Q: What does r²SCAN ΔSCF on r²SCAN+rVV10 geometries give for a C atom (in C6H6N; bonded to N and 2 C) of the adsorbed product of the step aniline → NHPh* + H* (aniline dissociates at a bond to H) on bare Ru(0001) (coverage 0.99 per nm²) (remark: not checked against measurements; the product may have lower forms)?
A: The core-level C 1s binding-energy shift (relative to C bonded to N and 2 C in gaseous aniline, after adding the adsorbate-free surface's work function) is -0.81 eV, the initial-state part of the C 1s shift (relative to C bonded to N and 2 C in gaseous aniline, after adding the adsorbate-free surface's work function) is 2.14 eV and the final-state (screening) part of the C 1s shift (relative to C bonded to N and 2 C in gaseous aniline, after adding the adsorbate-free surface's work function) is -2.95 eV.

Q: What does TASK give for a Si dangling bond (backed by two Si and one O) near the interface of SiO2 on Si(001) (1.3 Å into the Si from interface 1) (remark: one site in one model; one charge is only metastable; the same calculation in HSE06 failed its lab check)?
A: The Et − Ev (+1/0), Si is -0.13 eV.